{"formula": "diffusion of subsurface N toward the Sc-terminated ScSi(010) surface", "case": "c < a < b axes, N loading 10.3 atoms/nm² (6 per cell), one atom—the most weakly bound—moving from its preferred site 2.15–4.3 Å deep to its preferred site ≤ 2.15 Å deep, rest of the layer on the surface", "xc": "BEEF-vdW + harmonic transition-state theory on rescaled rev-vdW-DF2 geometries and vibrations", "remark": "not checked against measurements; a host atom moved far off its site", "log₁₀[k(200 °C)/s⁻¹]": -0.1, "log₁₀[k(300 °C)/s⁻¹]": 2.1, "log₁₀[k(400 °C)/s⁻¹]": 3.7}
{"formula": "As-site vacancy near the interface of Al2O3 atop As-terminated GaAs(001)", "case": "9.4 Å into the GaAs from interface 1, the upper As-terminated (001) face of GaAs against Al2O3, at a site bonded to 4 Ga", "xc": "r²SCAN", "remark": "one site in one model; the same calculation in HSE06 missed its lab check", "defect effective U parameter centered on charge state +2 [eV]": -0.32, "defect effective U parameter centered on charge state +1 [eV]": 0.94, "defect effective U parameter centered on charge state 0 [eV]": -0.05}
{"formula": "Ge(110), with one H on each top Ge atom, after replacing 8.8 H per nm² by Br", "case": "removal of one surface atom as GeBr(g), 1.36 nm² cell", "xc": "HSE06//r²SCAN+rVV10", "remark": "not checked against measurements; a rebuilt layer, which a real surface needn't reach; an upper bound", "removal energy at the easiest site found, with any ligands taken from the surface [eV]": 3.64}
{"formula": "4H-silicon carbide", "case": "N atom occupying a C lattice site next to a S atom occupying a C lattice site, 4H polytype, charge 0, spin 1/2, on the hexagonal site of C and the quasi-cubic site of C, about Cs symmetry, nucleus: C with 4 Si at 1.88 to 1.89 Å, 3.56 Å from the atom with the most spin, mean of 2 alike", "xc": "r²SCAN on HSE06 geometries", "remark": "probably depends on the cell's size", "net spin within the atom's Voronoi cell [electrons]": 0.006}
{"formula": "elementary step *Al(CH3)2 + *MoO2I2 → *Al(CH3)2I + *MoO2I on the Mo(111) surface", "xc": "optB88-vdW//rev-vdW-DF2", "remark": "the same calculation in rev-vdW-DF2 missed its lab check; a bond is so stretched that an adsorbate may be little more than its pieces; the barrier may be far too high, as the path may not begin at the reactant's lowest pose; the path's real top is probably higher; only an estimate, as no saddle converged", "E_a relative to separately adsorbed reactants [eV]": 1.54}
{"formula": "aqueous [Hg(C6H5N3)(H2O)5]²⁺", "case": "distorted octahedral, singlet, ligand bound by 1 ring N, protonated at ring N; ligand, in any protonation state: benzotriazole", "xc": "B3LYP-D4/C-PCM with no outer waters", "internuclear distance between the most positively charged H and the O bonded to it [Å]": 0.973, "ZPE correction [kJ mol⁻¹]": 598.3, "Hg coordination number": 6}
{"formula": "slab of Si(111) whose top-layer atoms are each capped with one H", "case": "etch step (*Si)SiBr3 + HF(g) → *SiH + SiBr3F(g) (HF breaking the last Si-Si back bond), cell area 1.15 nm²", "xc": "RPBE//r²SCAN+rVV10", "remark": "not checked against measurements", "ΔE_ads prior to reaction (< 0 when bound) [eV]": -0.03, "relative energy of the separated products (separated reactants = 0) [eV]": -1.46}
{"formula": "bare monoclinic-phase HfO2 (001) substrate", "case": "F atom (bonded to N, and to Hf of the surface) of intact adsorbed NF3, surface coverage 0.95 nm⁻²", "xc": "r²SCAN on r²SCAN+rVV10 geometries", "remark": "the surface is metastable, as it has a lower form; at best metastable, as a reacted form is lower; less sure, as electrons probably drifted into a level that the hole pulls down", "F Bader charge (core-hole state, incl. hole charge) [e]": 0.08, "increase in the adsorbate's Bader electron population with the core hole (an overestimate of the charge transfer)": 0.33}
{"formula": "polar orthorhombic (Pca21) Hf0.5Zr0.5O2 with Sr on 6.25% of the cation sites and Nb on 12.5% of the cation sites", "case": "stress-free boundary conditions, one quasirandom Hf13Zr13Nb4Sr2O64 simulation cell, whole-cell polarization switching that swaps polar and spacer layers", "xc": "GGA-PBEsol", "remark": "not checked against measurements", "relative energy of the reversed state (initial state = 0, dopants not redistributed) [meV per formula unit]": 5.3, "P_s = ΔP/2 along the c axis [μC cm⁻²]": 51.4}
{"formula": "hydroxylated (101) face of α-cristobalite SiO2 with 4.9 OH nm⁻² present as single silanols", "case": "band of the bend of OH bonded to Si (mixed with the Si-O stretch of OH bonded to Si; motion of the slab's own bonds; the higher in wavenumber of 2 such; 4 modes per cell) at the reacting site before the step O-SiMe3* + AlCl3 → O-AlCl2* + SiMe3Cl (earlier: SiMe3(NMe2) binds at O-H and loses NMe2 as HNMe2), 1.6 nm² surface cell", "xc": "r²SCAN+rVV10", "relative weight of the specified vibration in the band [%]": 55}
{"formula": "single W adatom on one layer of pseudomorphic Cu on Rh(111)", "xc": "GGA-PBEsol", "remark": "the same calculation in r2SCAN+rVV10 missed its lab check on metal adatoms; the adatom is metastable, as it's lower once it enters or rearranges the surface; it's partly embedded in the top layer; the added element's arrangement is assumed", "E_ad, free-atom reference (negative for exothermic adsorption) [eV]": -5.955}
{"formula": "Si40C44H60 model of a-SiC:H at 42 at% H", "case": "reaction Si-C + H2S → Si-SH + H-C of one molecule with one Si-C bond, one representative site: d(Si–C) = 1.88 Å, attacked Si neighbors 4 C, leaving C neighbors 2 H + 2 Si, ∠Si–C–X = 107°, 108°, 111° from this bond", "xc": "PBE0-D3(BJ) on r²SCAN+rVV10 geometries", "remark": "not checked against measurements; the glass is a bond-switching model", "pre-reactive complex energy relative to the separated reactants (free molecule and empty glass) [eV]": -0.32}
{"formula": "F/Pd(111) with 7.6 F atoms nm⁻² adsorbed on the originally clean surface", "case": "reaction 1/2 F2(g) → F(surface), 0.79 nm² supercell", "xc": "rev-vdW-DF2//r²SCAN+rVV10", "remark": "r2SCAN+rVV10 missed its lab check; a rebuilt layer, which a real surface needn't reach; its electronic state is in doubt; r2SCAN+rVV10's magnetism here may be an artefact", "average reaction energy from zero to this coverage [eV]": -2.06, "mean energy of reaction for raising the coverage from 5.1 per nm² to this value [eV]": -1.96}
{"formula": "gaseous PhNO2", "case": "name: nitrobenzene", "xc": "binary-encounter-Bethe (BEB) theory on G0W0 levels//ωB97X-D3(BJ)", "remark": "not checked against measurements", "electron energy at the ionization cross section maximum [eV]": 82}
{"formula": "polar orthorhombic (Pca21) HfO2 with La on 6.25% of the cation sites and Nb on 6.25% of the cation sites", "case": "biaxially strained (+2%) (001) film, single Hf28La2Nb2O64 SQS, coherent polarization reversal by exchange of the polar and nonpolar spacer layers", "xc": "r²SCAN+rVV10", "remark": "not checked against measurements; the path passes a structure below both polar states", "ferroelectric switching barrier [meV per formula unit]": 11.0}
{"formula": "3R-MoS2", "sg": "R3m", "case": "Rh on Mo's site", "xc": "DD-RSH-CAM", "remark": "less sure for a partly filled d or f shell", "transition level ε(+1/0) measured from the VBM [eV]": 0.23, "transition level ε(+1/0) measured down from the CBM [eV]": 1.09, "transition level ε(0/−1) measured from the VBM [eV]": 0.62, "transition level ε(0/−1) measured down from the CBM [eV]": 0.70}
{"formula": "wurtzite gallium nitride", "sg": "P63mc, #186", "case": "Be atom occupying a Ga lattice site next to a S atom occupying a N lattice site, charge 0, Cs symmetry, local vibrational mode: the 4th highest of 5, mostly of atoms other than the defect's Be, in a phonon gap", "xc": "r²SCAN", "remark": "its lab check passed, but had no case like this", "harmonic vibrational frequency [cm⁻¹]": 404, "harmonic wavenumber ω for ³⁴S labelling of a single ³²S site at a distance of 2.14 Å from the defect Be atom [cm⁻¹]": 395}
{"formula": "wurtzite Al0.75Sc0.25N with Zn on 8.33% of the cation sites and Hf on 8.33% of the cation sites", "case": "stress-free, one quasi-random Al28Sc12Hf4Zn4N48 cell", "xc": "HSE06 on r²SCAN+rVV10 geometries", "remark": "this method missed its lab check", "calculated energy band gap (counting any defect levels) [eV]": 3.4}
{"formula": "Si4O5N2 on (001) silicon", "case": "O atom (bonded to 3 Si at 1.73 to 1.80 Å; 0.2 Å from the defect's centre; 2.0 Å into the amorphous Si4O5N2 from the interface) at an N vacancy (charge +1; 1.9 Å into the amorphous Si4O5N2 from the interface) in a stack", "xc": "PBEsol ΔSCF on HSE06 geometries", "remark": "atoms' shifts narrowly missed their lab check; one small model of the interface; atoms move off their sites", "oxygen 1s binding energy minus its average over the interior of the amorphous Si4O5N2 lacking the defect [eV]": 1.45, "ΔE_init(O 1s) relative to the mean binding energy inside defect-free a-Si4O5N2 [eV]": 2.10, "final-state relaxation component of the oxygen 1s photoemission shift from the average line inside the amorphous Si4O5N2 before the defect is introduced [eV]": -0.65}
{"formula": "clean Cu(111)", "case": "C atom (in C4CoO4; bonded to O and Co; one of 2 alike) of reacted Co2(CO)8 (split into 2 × C4CoO4 (on Cu)), surface coverage 1.14 nm⁻²", "xc": "r²SCAN+rVV10", "remark": "other products may be lower", "d_C-O [Å]": 1.14, "d_C-Co [Å]": 1.74, "height h above the top non-H atom of the adsorbate-free slab [Å]": 3.9}
{"formula": "zincblende Ge0.5Si0.5", "sg": "F-43m, #216", "case": "Rh atom occupying a Si lattice site, modeled as ordered, uncharged defects at 1E20/cm³, 1 unpaired e⁻ each", "xc": "HSE06 (partly with r²SCAN force constants) + T-matrix and Boltzmann transport", "remark": "the same calculation in r2SCAN missed its lab check; leaves out scattering by the defect's spin or reorientation; rough, as its electronic state depends on the k-points; the real, disordered material conducts heat much less well", "300 K lattice thermal conductivity with phonon MFPs boundary-limited to 20 nm [W m-1 K-1]": 7.37, "300 K lattice thermal conductivity with phonon MFPs boundary-limited to 100 nm [W m-1 K-1]": 13.6, "300 K lattice thermal conductivity with phonon MFPs boundary-limited to 1000 nm [W m-1 K-1]": 18.8}
{"formula": "Si3Ge (P-4m2) with Be on 6.25% of the Ge sites (7.5×10²⁰ cm⁻³)", "case": "ordered alloy, periodic array of neutral dopants, at the undoped r2SCAN lattice, no spin-orbit coupling", "xc": "r²SCAN", "remark": "not checked against measurements", "no. of itinerant holes per dopant atom": 2}
{"formula": "ordered In0.25Al0.75P", "sg": "P-43m, #215", "case": "Cu atom occupying an In lattice site, ordered phase of the alloy", "xc": "r²SCAN", "d_min(Cu–P), q = -1 [Å]": 2.32, "off-center displacement of Cu (charge state -1) [Å]": 0.01, "d_min(Cu–P), q = -2 [Å]": 2.31, "off-center displacement of Cu (charge state -2) [Å]": 0.01}
{"formula": "layered hexagonal (held flat) AlN with Be on 16.7% of the cation sites and Zr on 16.7% of the cation sites", "case": "stress-free, one quasi-random Al32Be8Zr8N48 cell", "xc": "LDA", "remark": "not checked against measurements", "lattice parameter a [Å]": 3.296, "c-axis lattice parameter [Å]": 4.284}
{"formula": "breaking of the Si-O bond in a cluster model of SiO2, Si(OSiH3)F2-OSiH3, on reaction with F⁻ in the aqueous phase", "case": "microsolvated by 4 extra waters, 1 mol/L etchant, associative route", "xc": "r²SCAN-D4/SMD//B3LYP-D4", "remark": "this method missed its lab check", "Gibbs energy of the third reaction intermediate (adduct) minus the summed Gibbs energies of the individual reactants at 25 °C [kJ mol⁻¹]": 19.6, "free energy of the product complex with respect to the isolated reactants at 25 °C [kJ mol⁻¹]": -6.8}
{"formula": "antipolar orthorhombic (Pbca) HfO2 with Gd on 12.5% of the cation sites and compensating vacancies on 3.12% of the O sites", "case": "clamped to the polar phase's (001) plane at 0% biaxial strain, in its own lowest orientation, one quasi-random Hf28Gd4O62 cell", "xc": "LDA", "remark": "not checked against measurements", "relative energy with respect to the ferroelectric Pca2_1 film [meV per formula unit]": -1.7}
{"formula": "rutile germanium dioxide", "case": "Pd atom occupying a Ge lattice site, -1 charge state, S = 1/2, approximate C2h symmetry", "xc": "PBEsol on HSE06 geometries", "net unpaired spin on all germanium atoms combined [electrons]": 0.04, "net unpaired spin on all oxygen atoms combined [electrons]": 0.37, "net unpaired spin on all palladium atoms combined [electrons]": 0.60}
{"formula": "B-Nb2O5", "sg": "C2/c", "case": "interstitial F", "xc": "DD-RSH-CAM", "remark": "a lower state may be missing; the guest may have taken a host atom's site; this method missed its lab check", "transition level ε(+4/+3) measured from the VBM [eV]": 1.63, "transition level ε(+4/+3) measured down from the CBM [eV]": 3.19, "transition level ε(+3/+2) measured from the VBM [eV]": 1.93, "transition level ε(+3/+2) measured down from the CBM [eV]": 2.89, "transition level ε(+2/+1) measured from the VBM [eV]": 2.68, "transition level ε(+2/+1) measured down from the CBM [eV]": 2.13}
{"formula": "reaction Ru(PhEt)(chd)* + O* → Ru(chd)* + cyclo[C(CH2CH3)CH(O)CHCHCHCH]* on Ru(10-11)", "case": "PhEt: ethylbenzene, chd: 1,3-cyclohexadiene", "xc": "rev-vdW-DF2", "remark": "this method missed its lab check; an adsorbed state has a lower form, perhaps behind a barrier; a lower path, on which other bonds change too, may exist; only an estimate, as no saddle converged", "E_a relative to separately adsorbed reactants [eV]": 1.58}
{"formula": "hafnium nitride", "sg": "Fm-3m, #225", "case": "vacancy-assisted Sb migration, at a Hf lattice site with a paired Hf vacancy, rich limits bounded by the pure elements or by spontaneously forming vacancies, no competing compounds included", "xc": "PBEsol on r²SCAN geometries", "remark": "the same calculation in r2SCAN missed its lab check; diffusion in real samples may be far faster", "Q with thermal equilibrium vacancies (Hf-rich limit) [eV]": 6.45, "Q with thermal equilibrium vacancies (N-rich limit) [eV]": 4.55}
{"formula": "H2F3⁻-mediated Si–N bond breaking in the Si(NH2)2(OH)-NH2 cluster model of silicon nitride in water", "case": "3 extra explicit H2O, [etchant] = 1 M, second alternative to the lowest path found, associative", "xc": "r²SCAN-D4/SMD//B3LYP-D4", "remark": "this method missed its lab check; ωB97M-V's Si-N barriers are far below those from measured etch rates", "activation free energy at 25 °C (largest rise from the reactants or any earlier minimum) [kJ mol⁻¹]": 33.5}
{"formula": "[WO2(C2O4)(OH)2]²⁻ + C2H2O4 ⇌ [WO2(C2HO4)(C2O4)(OH)]²⁻ + H2O in water", "case": "ligand, in any protonation state: oxalate", "xc": "r²SCAN-D4/SMD//B3LYP-D4 with no outer waters", "remark": "not checked against measurements, and ωB97M-V/SMD's mean absolute error on binding constants is 9.3 log units", "base-10 logarithm of the equilibrium constant at 25 °C": 6.3}